Computed values

LiTaO2 [R3m, rhombohedral] by GGA-PBEsol → net magnetic moment μ 0.00 μB per atom
Hg3Sb2Se6 [I-43m] by r2SCAN+rVV10 → net magnetic moment μ 0.00 μB per atom